4H-silicon carbide (P63mc), interstitial iron, total spin moment of 0 μB in the +2 charge state and 1 μB in the +1 charge state, with a metastable structure in the +1 charge state by DFT (r2SCAN) (remark: such values missed their lab check) -> luminescence band width at 0 K for capture of an electron by the defect with charge +2 0.37 eV, emission FWHM at 0 K for hole capture in charge state +1 0.39 eV
beta-silicon nitride, tantalum-on-silicon substitution, total spin moment of 1 μB in the 0 charge state and 0 μB in the -1 charge state by DFT (r2SCAN) (remark: the spin is unsure; a lower electronic state was found; such values missed their lab check) -> emission FWHM at 0 K for hole capture in charge state -1 0.63 eV
aluminum nitride (AlN), silicon-on-aluminum substitution, total spin moment of 1 μB in the 0 charge state and 0 μB in the -1 charge state by HISS (remark: one charge is never the lowest (negative U); such values missed their lab check) -> emission FWHM at 0 K for hole capture in charge state -1 0.68 eV
beta-gallium oxide (C2/m), manganese-on-gallium substitution, Ga site type: 6 × O at mean 2.00 Å, spin polarization 3 μB at q = +1 and 4 μB at q = 0 by DD-r²SCAN (remark: such values missed their lab check) -> luminescence band width at 0 K for capture of an electron by the defect with charge +1 0.65 eV